First-principles data

splitting of surface-bound NH3 into surface-bound NH2 and H on the molybdenum (321) surface already carrying 2.4 cyclopentadienyl ligands per square nanometer, surface cell area 1.67 nm² by harmonic transition-state theory on RPBE//rev-vdW-DF2 (remark: the layer has a lower arrangement that the search missed; any barrier to entering the layer is left out) -> log10 of the reaction probability per collision from the gas (300 °C, if the layer doesn't block it) -8.9